α-cristobalite SiO2(101) with 4.9 single silanols per nm², reaction O-W(NtBu)2(NMe2)* + O3 → O-W(NtBu)2(NMeCH2-OOOH)* (oxidant's insertion; following O-H* + W(NtBu)2(NMe2)2 → O-W(NtBu)2(NMe2)* + HNMe2; the grafted W is bonded to one O of the surface), 1.63 nm² cell; HSE06-D3(BJ)//r2SCAN+rVV10 (remark: not checked against measurements; a higher saddle may lie on the way; a lower path may exist; an electron probably moves on adsorption; one determinant describes ozone poorly; the surface has already gained unpaired spins); activation barrier (from the adsorbed state): 0.58 eV; overall barrier (largest rise from any state to a later one): 0.58 eV